Simulation summary

We ran ωB97M-V//ωB97X-D3(BJ) on the gas-phase dissociative ionization e⁻ + i-C4H10 → tBu⁺ + H + 2 e⁻ (parent molecule: isobutane) and found that its thermochemical threshold energy at 0 K is 10.66 eV.
When a surface O atom (bonded to Ga, Zn and In, and to Ga of the adsorbate; 1.8 Å below the adsorbate-free surface's top heavy atom) beside reacted GaMe3 (split into C2H6Ga (on O) and CH3 (on Ga)) on InGaZnO4 (amorphous, bare surface) (θ = 0.86 nm⁻²) is calculated with r2SCAN+rVV10 (remark: one small patch, and a learned potential made the glass; other products may be lower), the bond length O-Ga is 1.91 Å, the bond length O-Zn is 2.00 Å, the bond length O-In is 2.36 Å and the bond length O-Ga (to the adsorbate) is 1.99 Å.
When an α-In2Se3-type monolayer of In2S3 (relaxed from a polar start, fourfold metal below and sixfold above) is calculated with DFT-PBEsol (remark: not checked against measurements; another form is lower than the polar one), the lattice constant is 3.861 Å, the thickness between its outer atomic planes is 6.35 Å, the height of the middle anion above the metals' mean is 0.391 Å, the out-of-plane 2D polarization (positive upward) is -13.28 pC/m and the electrostatic potential step (vacuum above minus below) is -1.500 V.
When a surface As atom (bonded to Ga and 2 In; level with the surface's top heavy atom; one of 3 alike) of pristine In0.5Ga0.5As(110) is calculated with HSE06 ΔSCF on r2SCAN+rVV10 geometries (remark: its lab check passed, but had no case like this; the alloy is an ordered stand-in), the core-level As 3d5/2 binding-energy shift (relative to the substrate's own line) is -0.18 eV.
We ran ωB97M-V/C-PCM//B3LYP-D4 on the splitting of the silicon model compound SiH(SiH3)(OH)-SiH3 at the Si-Si bond by the OH⁻ anion in water (with 3 extra explicit water molecules and 1 M etchant, via an associative route) (remark: this method missed its lab check) and found that its Gibbs energy of the product complex relative to the separated reactants (25 °C) is -104.9 kJ/mol.
When Pt on Si's site in zinc-blende SiGe [F-43m] (an ordered alloy, net spin 1 μB at charge +1 and 2 μB at charge 0) is calculated with HISS (remark: the same atoms are lower as another defect; the spin is unsure; such barriers missed their lab check, and real ones can be far lower), the Marcus capture barrier (electron capture at charge +1) is 1.25 eV and the Marcus capture barrier (hole capture at charge 0) is 0.16 eV.
We ran r2SCAN+rVV10 on a wurtzite-type AlN(0001) layer contacted on both sides by grounded CoSi2(110) electrodes (8 cation layers thick, fluorite-structure CoSi2 strained to match the film, single domain with abrupt interfaces) (remark: this method missed its lab check; includes any change in the interface's bonding) and found that its change in the electron barrier on polarization switching (pointing away from the electrode minus toward it) is -1.16 eV, its change in the electron barrier on polarization switching (pointing away from the electrode minus toward it, scaled to a thick film) is -1.11 eV and its effective screening length is -0.036 Å.
We ran transition-state theory on r2SCAN+rVV10 on the reaction RuO4 → RuO3* + O* at a full inhibitor layer of bis(dimethylamino)dimethylsilane (bound by SiMe2(NMe2)2 → SiC6H17N2* + ½ H2; 1.9 per nm²), less one molecule per cell, on clean Ru(0001) surface (cell footprint 1.57 nm², gas pressure set to 10 Pa) (remark: not checked against measurements; an unconfirmed saddle; with estimated vibrations) and found that its log10 of the net rate per site in s⁻¹, ignoring competing reactions (150 °C) is 4.3, its log10 of the net rate per site in s⁻¹, ignoring competing reactions (250 °C) is 4.3 and its log10 of the net rate per site in s⁻¹, ignoring competing reactions (350 °C) is 4.2.
When gaseous AgCl(CO) (name: carbonylchlorosilver) is calculated with binary-encounter-Bethe (BEB) theory on Hartree-Fock orbitals with an ωB97M-V threshold (remark: not checked against measurements; Hartree-Fock's electronic state may differ from DFT's), the total electron-impact ionization cross section at 70 eV is 10.7 Å², the total electron-impact ionization cross section at 100 eV is 10.6 Å², the total electron-impact ionization cross section at 200 eV is 8.76 Å², the total electron-impact ionization cross section at 500 eV is 5.38 Å² and the total electron-impact ionization cross section at 1000 eV is 3.33 Å².
We ran r2SCAN+rVV10 on the reaction Ru(tmm)(CO)3 → Ru(tmm)(CO)2* + CO (Ru(tmm)(CO)3 = tricarbonyl(trimethylenemethane)ruthenium) at a full inhibitor layer of 3-hexyne (bound by hexyne + H* → C6H11*; 2.8 per nm²) on Cu2O(100) with 5.6×10¹⁴ cm⁻² bridging OH (copper native oxide model) (lateral cell area: 1.43 nm²) (remark: not checked against measurements) and found that its reaction energy (from the separated reactants to the adsorbed products) is 2.00 eV.
We ran r2SCAN+rVV10 on the reaction Ge2H6(g) + H* → GeH3* + GeH4(g) (exchange with a surface group; the molecule's Ge atom gives one of its own H atoms to the leaving group, and takes the surface's) at a surface Si atom on H-terminated Si(001)-(2×1) with one subsurface C atom directly below the reaction site (2.36 nm² slab cell) and found that its length of the new Ge-Si bond in the product is 2.38 Å and its length of the new Ge-H bond in the product is 1.53 Å.
When a P interstitial defect (P(i)) in zinc blende BN ([defect] = 1×10²⁰ cm⁻³, q = +1, ignoring scattering from mobile carriers) is calculated with PBEsol (partly with r2SCAN force constants) + T-matrix and Boltzmann transport (remark: the same calculation in r2SCAN missed its lab check on dopants that give free carriers; the defect's scattering is probably a little low), the lattice thermal conductivity at 300 K (with only the defect's force-constant change, as if it had no mass) is 282 W/(m K).